DFT results

SnCuO2 (No. 99), 2D form, number of layers: 3 by PBE+D3(BJ) (remark: doubtful) → DOS within ~0.2 eV of E_F 0.364 states/eV per atom
Li2Ag5 (No. 12) by PET-OMAD-S (machine-learned potential) → G_Hill 29.98 GPa, Young's modulus (Voigt–Reuss–Hill average) 78.24 GPa
ScSb2Se4Br, 2D form by HSE06 → E_vac − E_CBM 4.07 eV
ordered GaTe0.5Se0.25S0.25, 2D form by PBEsol (remark: doubtful) → E_vac − E_CBM 4.07 eV
Cs2PbSnI6 (No. 26) by LDA → ΔH_f -1.30 eV/atom
WSSe, neutral tungsten monovacancy (V_W) in a sheet, 36-atom simulation cell by r2SCAN → theoretical widest band gap in the vicinity of the Fermi level 0.574 eV, theoretical energy gap between occupied and unoccupied states 0.276 eV
(11-20)-oriented GeSi5 surface (No. 156), 7.8-Å-thick slab passivated with hydrogen by PBE → theoretical E_g 1.23 eV
Ni8CO (No. 123), neutral boron in an interstitial position (B_i), 40-atom simulation cell by PBEsol → cell spin magnetic moment 7.555 μB, largest local spin magnetic moment μ_spin 0.640 μB
HfZrSi2O8 (I-4) by r²SCAN+rVV10 (remark: doubtful: it includes the strain energy of another functional's geometry) → ΔH_f -3.44 eV/atom
beta-Sn3N4 by PBEsol → elastic stiffness coefficient c44 33.88 GPa
(10-10)-oriented hcp Sr surface, 14.5 Å thin film by optB86b-vdW → E_vac − E_F 2.70 eV [measured: Sr (fcc, Fm-3m): work function 2.59 eV]
ordered Mg0.2Zn0.8O (No. 8) by PBEsol → lattice constant a 10.68 angstrom, lattice parameter b 3.231 angstrom, c 7.884 angstrom